Computed values

| Formula | Space group | System | Functional | Result |
|---|---|---|---|---|
| IrRh5Se8 | P2 | - | DFT-r2SCAN | formation energy -0.47 eV/atom |
| AlAsGe2 | Pmm2 | - | G0W0@r2SCAN (with r2SCAN's spin-orbit coupling added) | theoretical least direct gap by G0W0 with spin-orbit coupling 1.24 eV; theoretical excess of the least direct gap over the band gap by G0W0 with spin-orbit coupling 0.20 eV |
| Ba4O9Ti2 | P4/nmm | - | r2SCAN+rVV10 | density 5.91 g/cm³; energy above competing phases 18 meV/atom; cohesive energy 6.10 eV/atom |
| Cl4LuNa | Pbcn | - | DFT-r2SCAN | net magnetic moment 0.00 μB/atom |
| Ni6Pt | C2/m | - | DFT-r2SCAN | net magnetic moment 0.70 μB/atom |
| Fe9O10 | P-1 | - | r2SCAN+U+rVV10 | net magnetic moment 0.00 μB/atom |
| AlNiPd4Pt8 | Amm2 | (1 1 5)-oriented surface | DFT-r2SCAN | surface energy 1.76 J/m2 |
| Al3CuLa4O12 | P-1 | - | DFT-r2SCAN | density 6.67 g/cm³; energy above competing phases 28 meV/atom; cohesive energy 6.48 eV/atom |